Computed values

SrMg4 (I4/m) by BLYP (remark: doubtful: it includes the strain energy of another functional's geometry) -> formation energy per atom -0.03 eV atom⁻¹
β-SeO2 (Pmc21), Ir substituting for Se (site 2 of 2), 1 in 8 by mBJ -> net μ<sub>spin</sub> per cell 1 μB, largest local spin magnetic moment μ<sub>spin</sub> 0.531 μB
BaCl<sub>5</sub>Gd (C2/c) by PBEsol -> unit-cell edge length a 5.445 Å, cell parameter along the b axis 19.09 Å, cell parameter along the c axis 6.756 Å
WRh3 (P63/mmc), (10-10) surface, 9.4 Å film by r2SCAN -> average distance from each atom to its closest neighbor 2.628 Å, slab thickness between the outermost nuclei 7.721 Å, minimum nearest-neighbour distance 2.584 Å
LiSe<sub>2</sub>Tb (R-3m), (11-20) surface, slab thickness = 4.0 Å by PBEsol -> average distance from each atom to its closest neighbor 2.549 Å, slab thickness between the outermost nuclei 2.250 Å, minimum nearest-neighbour distance 2.508 Å
Fe<sub>3</sub>NiPt<sub>2</sub> (P4/mmm), (110) surface, slab thickness = 3.7 Å by HSE06 (remark: doubtful) -> spin polarisation near the Fermi level -30.83 %
Co<sub>3</sub>Zn (R-3m) by r2SCAN -> formation energy per atom 0.01 eV atom⁻¹
ferrous pseudobrookite (iron dititanate) by r2SCAN+rVV10 -> calculated widest gap in the density of states around E<sub>F</sub> 1.258 eV, calculated energy gap between occupied and unoccupied states 0.388 eV
STe<sub>4</sub>Zn<sub>5</sub> (Cm), antimony at the zinc position (Sb<sub>Zn</sub>) (next to 4 Te), 1 in every 25 substituted by DD-RSH-CAM -> calculated widest gap in the density of states around E<sub>F</sub> 1.314 eV, calculated energy gap between occupied and unoccupied states 1.314 eV, net μ<sub>spin</sub> per cell 1 μB, largest local spin magnetic moment μ<sub>spin</sub> 0.460 μB
Al<sub>2</sub>Ga<sub>5</sub>InN<sub>2</sub>P<sub>6</sub> (Cm) by r2SCAN -> mean atomic volume 18.7 Å³ per atom
AgO<sub>6</sub>Sr<sub>5</sub> (C2/m), (010) surface, slab thickness = 5.3 Å by HSE06 -> calculated VBM–CBM gap 0.00 eV
alpha-cristobalite silica (P4<sub>1</sub>2<sub>1</sub>2), palladium at the silicon position (Pd<sub>Si</sub>), 1 in every 8 substituted by r2SCAN -> ΔE<sub>sub</sub> 10.85 eV